We ran DFT (r2SCAN) on the 197Au nuclear gamma resonance (NGR) spectrum of Y2CuAu in Amm2 and found that its nuclear quadrupole splitting of Au is 2.68 mm/s, its electric field gradient Vzz at Au is 23.3 ×10²¹ V/m² and its quadrupole asymmetry parameter for gold is 0.74.

When the 193Ir nuclear gamma resonance (NGR) spectrum of Ti2MoIr in P4/mmm is calculated with DFT (r2SCAN), the nuclear quadrupole splitting of Ir is 3.76 mm/s, the electric field gradient Vzz at Ir is 24.4 ×10²¹ V/m² and the quadrupole asymmetry parameter for iridium is 0.00.